DFT results

| formula | theory | remark | result |
|---|---|---|---|
| Al diffusion within the Σ5 symmetric tilt grain boundary with (210) boundary plane and [001] tilt axis in fcc Rh | r2SCAN meta-GGA | this method missed its lab check | Arrhenius activation energy for diffusion along [001], including any point-defect formation term 1.74 eV; Arrhenius activation energy for diffusion along [1-20], including any point-defect formation term 2.24 eV; change in diffusion activation energy from bulk to boundary (direction of lowest activation energy) -1.73 eV; ΔQ + E_seg for the direction of lowest activation energy, with ΔQ = Q_gb − Q_bulk -2.00 eV |
| Ru diffusion along the Σ5 (210)[001] symmetric tilt grain boundary in fcc Ir | GGA-PBEsol | the same calculation in r2SCAN missed its lab check | Arrhenius activation energy for diffusion along [001], including any point-defect formation term 3.03 eV; Arrhenius activation energy for diffusion along [1-20], including any point-defect formation term 3.41 eV |